| Crystal | Case | Functional | Remark | IR band intensity per simulation cell (electric field along the surface normal) [km/mol] |
|---|---|---|---|---|
| amorphous SiO2 surface with 4.1 OH groups per nm² | band of the N-C stretch of CH2 bonded to C and N (mixed with the N-C stretch of CH3 bonded to N; one mode per cell) at the reacting site before the step O-H* + (O)2Hf(NEtMe)2* → (O)3Hf(NEtMe)* + HNEtMe (earlier: Hf(NEtMe)4 binds at O-H and loses NEtMe as HNEtMe, then the grafted group loses NEtMe as HNEtMe to another O-H), cell area 1.5 nm² | PBEsol | not checked against measurements; one small patch, and a learned potential made the glass | 0.5 |